DFT results

Within HSE, Mg3IrNi2In3 in P-62m is found to have an atomic volume of 17.1 Å³/atom.
MgLaY in I4mm was studied in GGA-PBEsol (remark: doubtful), where its phonon contribution to the basal-plane electrical resistivity at 300 K equals 122.7 μΩ·cm, its phonon-limited resistivity along the c axis at 300 K equals 233.7 μΩ·cm, its e-ph coupling constant equals 1.101 and its 300 K electron mean free path equals 1.262 nm.
Within r2SCAN+D3(BJ), AcHgO6I in P312 (-3% biaxial strain in the (0001) plane) is found to have a lowest zone-center optical phonon frequency (negative if imaginary) of -61.77 1/cm, an average ε$_∞$ of 3.775, a directionally averaged long-wavelength refractive index of 1.943 and an optical anisotropy Δn (n$_e$ − n$_o$) of -0.094.
tetragonal AgCuSc$_2$S$_4$ in I-42m was studied in PET-OMAD-S (machine-learned potential), where its Voigt–Reuss–Hill shear modulus equals 12.27 GPa, its E$_{VRH}$ equals 34.78 GPa, its elastic stiffness c11 equals 87.12 GPa, its elastic stiffness c12 equals 70.91 GPa, its elastic stiffness c13 equals 63.32 GPa and its elastic stiffness c33 equals 73.32 GPa.
tetragonal InSbTe$_2$ in P4/mmm was studied in r2SCAN+D3(BJ) (remark: doubtful), where its formation energy per atom equals -0.19 eV/atom.
Within r²SCAN, orthorhombic Ga$_2$Al$_2$PAs$_3$ in Fmm2 (under biaxial strain of -1.5% in the (001) plane) is found to have a static dielectric constant of 11.2.
Within GAM, tetragonal Fe$_2$Co$_3$Ni in P4mm is found to have a formation energy per atom of 0.00 eV/atom.
Within PET-OMat-S (machine-learned potential), Ti6Ga2P in P-62m (remark: without LO-TO splitting) is found to have a highest optical phonon frequency at Γ of 428 1/cm.